The (010) surface of Ag5Sn [Cmmm] (18.1 Å film) was studied in GGA-PBEsol (remark: doubtful), where its work function equals 4.36 eV.